Computed values

formula, symmetry, method, result
GaHo4S9Sb, "Aea2, orthorhombic", r²SCAN shifted to the HSE06 gap, refractive index at 589 nm (along a) 2.92; refractive index at 589 nm (along b) 2.85; refractive index at 589 nm (along c) 2.76
SrICl, P21/m, r²SCAN+rVV10 shifted to the HSE06 gap, refractive index at 589 nm (nearly perpendicular to the ab plane) 1.83; refractive index at 589 nm (along b) 1.84; refractive index at 589 nm (at 4° from a) 1.87
Ba3Hf2O5S2, "I4/mmm, tetragonal", r²SCAN shifted to the HSE06 gap, refractive index at 589 nm (across c) 2.19; refractive index at 589 nm (along c) 2.23
Cu3Er2KSe5, "Cmcm, orthorhombic", r²SCAN shifted to the HSE06 gap, refractive index at 589 nm (along a) 2.97; refractive index at 589 nm (along b) 2.97; refractive index at 589 nm (along c) 3.17
Zn2Si2AsP3, C2, r²SCAN shifted to the HSE06 gap, refractive index at 589 nm (at 14° from c) 3.37; refractive index at 589 nm (along b) 3.37; refractive index at 589 nm (at 13° from a) 3.40
Cl4Cs, "P21/c, monoclinic", r²SCAN+rVV10 shifted to the HSE06 gap, refractive index at 589 nm (at 42° from c) 1.59; refractive index at 589 nm (along b) 2.22; refractive index at 589 nm (at 17° from a) 2.34
C16H14IN3O2, "P1, triclinic", r²SCAN+rVV10 shifted to the HSE06 gap, refractive index at 589 nm (at 16° from a) 1.65; refractive index at 589 nm (at 20° from b) 1.92; refractive index at 589 nm (at 24° from c) 2.11
Br4LiNp, "Imma, orthorhombic", r²SCAN+rVV10 shifted to the HSE06 gap, refractive index at 589 nm (along a) 1.82; refractive index at 589 nm (along b) 1.92; refractive index at 589 nm (along c) 1.89